DFT results

Crystal	Symmetry	Case	Theory	Remark	Result
4H-silicon carbide	-	B_C–Mg_Si pair, hexagonal (h) Si site and quasicubic (k) C site, spin moment 2 μB (q = +1) and 1 μB (q = 0), metastable at q = +1	r2SCAN + one-dimensional multiphonon theory with HSE06 coupling	one charge is never the lowest (negative U); such values missed their lab check badly, and real capture can be far faster	direct MPE hole capture cross section at 300 K (initial charge 0) 1e-15 cm²
IGZO	P2/m	Hf_In–Oᵢ pair, ordered cation arrangement, at the In site with 6 O nearest neighbours, mean distance 2.19 Å, net magnetization 1 μB in charge state +2 and 0 μB in charge state +1	DD-r2SCAN + one-dimensional multiphonon theory with HSE06 coupling	other routes probably dominate; such values missed their lab check badly, and real capture can be far faster	electron-capture cross section of the +2 charge state at 300 K, direct multiphonon process 1.2e-21 cm²